Computed values

Formula  Symmetry  Case  Method  Result  experiment
potassium cobalt oxide KCoO$_2$  No. 194  -  PBEsol  elastic stiffness coefficient c$_{13}$ 72.30 GPa; elastic stiffness coefficient c$_{33}$ 252.0 GPa; elastic stiffness coefficient c$_{44}$ 67.53 GPa; ν (Hill average) 0.256; polycrystalline longitudinal sound velocity 7.176 km/s; transverse elastic wave velocity in the polycrystal 4.110 km/s  -
AlB2-type VB$_2$  -  -1.6% isotropic strain within the (0001) plane  r2SCAN  a-axis lattice constant 2.939 Å; unit-cell edge length c 3.041 Å; theoretical density 5.295 g/cm^3; mean nearest-neighbor separation 1.891 Å; shortest B–neighbor distance in the first coordination shell 1.697 Å; largest B–ligand distance in the first coordination shell 1.697 Å  unstrained VB2 (AlB2 type, P6/mmm): a = 3, c = 3.05 Å (approximate), density = 5.1 g/cm³ (X-ray density)